First-principles data

transition-state theory on ωB97M-V//r2SCAN+rVV10 gives the reaction Ru(dmbd)(CO)3 → Ru(dmbd)(CO)2* + CO (Ru(dmbd)(CO)3 = tricarbonyl(2,3-dimethylbutadiene)ruthenium) at a full inhibitor layer of acetic acid (bound by AcOH + OH* → C2H3O2* + H2O; 3.4 per nm²), less one molecule per cell, on a-SiO₂ with a surface OH coverage of 4.1 per nm² (1.45 nm² supercell, gas pressure 10 Pa) (remark: not checked against measurements; one patch of a glass that a learned potential made; the slab has a lower form; with estimated vibrations) a log10[k(250 °C)/s⁻¹] for the adsorbed precursor state reacting of -2.1.